SiH$_2$I on Si-terminated RhSi(011) (MnP prototype, axes b < a < c) by rev-vdW-DF2 -> d$_{min}$(Si–Rh), adsorbate Si to surface Rh 2.31 Å, d$_{min}$(H–Rh), adsorbate H to surface Rh 1.88 Å, d$_{min}$(I–Si), adsorbate I to surface Si 2.77 Å, d$_{max}$(Si-H) within the adsorbate 1.61 Å, Si-I bond length of the adsorbed species 2.64 Å
Si adatom on Rh(111) precovered with 9.9 Si atoms per nm², slab cell with a surface area of 1.01 nm² by rev-vdW-DF2 -> d$_{min}$(Si–Rh), adsorbate Si to surface Rh 2.37 Å, shortest bond from adsorbate Si to surface Si 2.73 Å